First-principles data

* monoclinic In₂GaSe₂S (Cm), 2D sheet, 1 layer: SevenNet-l3i5+D3(BJ) (machine-learned potential) cleavage energy 0.27 J/m²
* diamond cubic Sn, (001) facet, 11.4 Å film, hydrogen-capped: PW91 electron affinity 4.55 eV
* monoclinic Pd₈SnPb₃Ge₄ (Cm): PET-OMAD-S (machine-learned potential) energy of formation -0.43 eV per atom
* monoclinic WMoO₆ (Pm): rVV10 lattice constant a 3.876 Å, lattice constant b 3.746 Å, lattice constant c 7.290 Å
* monoclinic Hf₂SnS₆ (C2/m): optB88-vdW lowest optical phonon at the zone centre (negative if imaginary) 56.21 cm⁻¹
* rhombohedral Cd₅ZnSe₆ (R3), bismuth substituting for cadmium (site 2 of 3), 1 in 10: PBEsol (remark: doubtful: the moment doesn't fit the electron count, so bands are partly filled on this k-mesh) net spin moment of the cell 0.778 μB, largest spin moment on one atom 0.172 μB
* monoclinic HfZrSi₂ (P2₁/c), (100) facet, 12.2 Å film: r2SCAN+SOC (remark: doubtful: it includes the strain energy of another functional's geometry) surface energy 2.01 J/m²
* monoclinic CoAl₇ (C2/m), (010) facet, 7.1 Å film: PW91 (remark: doubtful) density of states within about 0.2 eV of the Fermi level 0.584 states/eV per atom
* wurtzite ZnTe (P63mc), (11-20) surface, 8.6 Å film: HSE06@PBE ionization potential 5.83 eV [measured: ZnTe (cubic): ionisation energy = 5.76 eV (298 K, photoelectric threshold)]
* trigonal Ga₃NAs₂ (P3m1), (112̄0) facet, 3.7 Å film: PBEsol ionization potential 5.55 eV
* rhombohedral MgZnO₂ (R3m), (112̄0) facet, 4.8 Å film: LDA mean distance to the nearest neighbour 1.874 Å, distance between the film's outermost nuclei 3.229 Å, shortest distance between two atoms 1.829 Å
* TiMoN2 (P-3m1), (10-10) surface, 4.9 Å film: PBE work function 4.28 eV